Simulation summary

Formula	Symmetry	Functional	Calculated E_gap [eV]
Cs₃ReO₄	Imm2	HSEsol	2.87